Calculated properties

amorphous gallium zinc oxide (Ga:Zn = 1:1 in atomic ratio) with interstitial hydrogen, 162-atom supercell, sample 4 by HISS + transition-state theory with r2SCAN prefactors (remark: a learned potential made the glass; the activation energy is too high, to judge by measurements) => common logarithm of the defect's effective diffusion coefficient in cm² s⁻¹, 100 °C, E<sub>F</sub> = E<sub>C</sub>, trapping at charge -1 included -21.9, common logarithm of the defect's effective diffusion coefficient in cm² s⁻¹, 200 °C, E<sub>F</sub> = E<sub>C</sub>, trapping at charge -1 included -17.6, common logarithm of the defect's effective diffusion coefficient in cm² s⁻¹, 300 °C, E<sub>F</sub> = E<sub>C</sub>, trapping at charge -1 included -14.8, common logarithm of the defect's effective diffusion coefficient in cm² s⁻¹, 400 °C, E<sub>F</sub> = E<sub>C</sub>, trapping at charge -1 included -12.8
ferroelectric o-phase (Pca21) ZrO<sub>2</sub> (001) layer between two grounded W (110) contacts, 8 cation planes thick, bcc W strained to fit the film, abrupt single-domain model, polarization counted from cubic fluorite, with 1/2 F added for each outermost cation at its top interface, polarized toward the top interface, at the interface that the polarization points away from by r2SCAN+rVV10 (remark: not checked against measurements) => surface density of contacts between the film's O and the electrode's W 17.5 per nm², d<sub>min</sub>(O_film–W_electrode) 2.04 Å, mean contact distance d(O_film–W_electrode) 2.16 Å, surface density of contacts between the film's Zr and the electrode's W 28.8 per nm², d<sub>min</sub>(Zr_film–W_electrode) 2.98 Å, mean contact distance d(Zr_film–W_electrode) 3.46 Å
amorphous In-Zn oxide (In:Zn = 1:1), O atom (of a hydroxyl; neighbours In at 2.20 Å (which has 6 O), In at 2.22 Å (6 O), In at 2.37 Å (6 O); H at 1.020 Å; 1.02 Å from the defect) at interstitial H (charge -1; as a hydroxyl; nearest metals In at 2.5 Å, In at 2.5 Å, In at 2.7 Å, Zn at 2.8 Å and In at 2.9 Å) by LAK ΔSCF on r2SCAN geometries (remark: a learned potential made the glass; it may ionize in a larger cell; metals trap two of the electrons, and in HSE06 such forms are almost never as stable as charge +1; without the cell's charged background, about 0.2 eV higher per unit of positive charge) => O 1s BE shift vs. mean O BE of the defect-free film 1.02 eV
cubic diamond (C), nitrogen–boron complex (N<sub>C</sub>–B<sub>C</sub>), charge -1, spin 1/2, about Cs symmetry, nucleus: C with 4 C at 1.53 to 1.55 Å, 2.36 Å from the atom with the most spin, mean of 2 alike by HSE06 => smallest-magnitude principal component of the carbon-13 HFC tensor 34.1 MHz, ¹³C hyperfine principal value A<sub>2</sub> (intermediate in magnitude) 34.4 MHz, A(¹³C) principal value (largest in magnitude) 42.1 MHz, core-polarization contribution to the ¹³C isotropic hyperfine coupling constant -1.77 MHz